{"formula": "amorphous InGaZnO4 of low density (4.75 g/cm³)", "case": "Ga atom (bonded to 4 O; 3.02 Å from the defect) at an O vacancy (charge 0; the missing O was bonded to 2 In and 1 Zn; nearest metals Zn at 1.6 Å, In at 1.9 Å, In at 2.5 Å, Ga at 3.0 Å and Ga at 3.5 Å)", "xc": "r²SCAN", "remark": "such values missed their lab check; a learned potential made the glass", "C_Q (e²qQ/h) of ⁷¹Ga [MHz]": -17.7, "electric field gradient asymmetry parameter": 0.66}